DFT results

crystal; symmetry; method; result
CeAl2Ge2; P-3m1, trigonal; DFT-r2SCAN; maximum sphere-projected spin moment 1.01 Bohr magnetons
Sr2Fe(CO3)F5; P2_1/c, monoclinic; r2SCAN+U; "maximum sphere-projected spin moment 4.04 Bohr magnetons; total energy of the lowest non-AM ordering minus that of the lowest AM ordering -0.4 meV per magnetic atom"
Hf2MnZn6; P-3m1, trigonal; DFT-r2SCAN; maximum sphere-projected spin moment 3.47 Bohr magnetons
Zn2Cr5(PO4)6; P-1, triclinic; r2SCAN+U; maximum sphere-projected spin moment 3.12 Bohr magnetons
La5Co2Te2; Cmcm, orthorhombic; r2SCAN+rVV10; maximum sphere-projected spin moment 1.59 Bohr magnetons
BaCaFe4O8; P-31m, trigonal; r2SCAN+U; "maximum sphere-projected spin moment 3.66 Bohr magnetons; average spin splitting in the highest 1 eV of occupied states 0.014 eV; mean spin splitting ⟨ΔE_s⟩ of the empty bands (lowest 1 eV) 0.006 eV; total energy of the lowest non-AM ordering minus that of the lowest AM ordering 0.3 meV per magnetic atom"
Sr3V2H2O5; Immm, orthorhombic; DFT-r2SCAN; maximum sphere-projected spin moment 1.27 Bohr magnetons
MgVRh2; Fm-3m, cubic; DFT-r2SCAN; maximum sphere-projected spin moment 1.16 Bohr magnetons
TiPt3Al2; Pmmm, orthorhombic; DFT-r2SCAN; maximum sphere-projected spin moment 0.32 Bohr magnetons
RaCr2(P2O7)2; P-1, triclinic; r2SCAN+U; maximum sphere-projected spin moment 2.42 Bohr magnetons
FeZrBr6; C2/c; r2SCAN+U+rVV10; maximum sphere-projected spin moment 3.64 Bohr magnetons
Na3PaHf2Se6; C2/m, monoclinic; DFT-r2SCAN; maximum sphere-projected spin moment 1.10 Bohr magnetons